DFT results

[PET-OMat-S (machine-learned potential)] monoclinic GaAl2InAs2Sb2 in Cm: K0 = 50 GPa